First-principles data

Cu3AsO4 in P-43m, (110) surface, ending in O over 2 Cu and, on the other side, ending in CuAsO2 over O by r²SCAN → mean tensile surface stress τ (in-plane average) 1.8 N/m
B₁₃N₂ (213̄1) surface in R3̄m, terminated by 2 B, with B beneath and, on the other side, terminated by 2 B, with 2 B and B beneath by r²SCAN → mean tensile surface stress τ (in-plane average) 2.5 N/m
cubic perovskite RbPbCl₃ (100) surface in Pm3̄m, RbCl-terminated, with PbCl₂ beneath and, on the other side, PbCl₂-terminated, with RbCl beneath by r2SCAN+rVV10 → mean tensile surface stress τ (in-plane average) 0.1 N/m
WAl₂ (101̄0) surface in P6₄22, W-terminated, with 2 Al beneath and, on the other side, terminated by 2 Al, with Al beneath by r²SCAN → mean tensile surface stress τ (in-plane average) 2.3 N/m
Hg₂(H₄TeO₆)(H₆TeO₆)·2H₂O (010) surface in P1̄, O-terminated, with H (out of HO), H, O (out of HO), O, H (out of HO), H₂Te, O (out of HO) and O beneath and, on the other side, terminated by H (out of HO), with O (out of HO), H (out of HO), H, O (out of HO) and O beneath by r2SCAN+rVV10 → mean tensile surface stress τ (in-plane average) 0.4 N/m
Te in C2/m, (100) surface, ending in Te over Te and Te and, on the other side, ending in Te over Te by r2SCAN+rVV10 → mean tensile surface stress τ (in-plane average) 0.5 N/m
Sr5BiNi2O10 in I4/mmm, (101) surface, ending in Sr over O and, on the other side, ending in Ni over SrO by r²SCAN → mean tensile surface stress τ (in-plane average) 0.4 N/m
SrLa₂Fe₂O₇ (102) surface in I4mm, FeO₂-terminated, with FeO₂ and La beneath and, on the other side, Sr-terminated, with O beneath by r2SCAN+U → mean tensile surface stress τ (in-plane average) 0.9 N/m